Within HSE06 on r2SCAN geometries, an In atom (neighbours O at 2.08, 2.14, 2.23, 2.26 and 2.27 Å; nearest metal In at 3.06 Å; 2.57 Å from the defect) at an O vacancy with one H 2.3 Å away (charge 0; as H on metal; the missing O was bonded to 4 In; the metals nearest to the vacant site are In at 1.9 Å, In at 2.3 Å, In at 2.6 Å, In at 2.8 Å and In at 3.5 Å) in amorphous mixed oxide of indium, gallium and zinc in the atomic proportions 2:1:1 (remark: not checked against measurements; a learned potential made the glass; this method's Ga and In couplings were 30 to 70% too small in two measured radicals; the isotropic part lacks core polarization; this form is never the stable one in HSE06) is found to have an isotropic part of the ¹¹⁵In hyperfine tensor of 231 MHz, a smallest-magnitude principal value of the ¹¹⁵In hyperfine tensor of 221 MHz, a middle eigenvalue of the In-115 hyperfine matrix (ordered by magnitude) of 222 MHz and a ¹¹⁵In A-tensor principal value (largest by absolute value) of 251 MHz.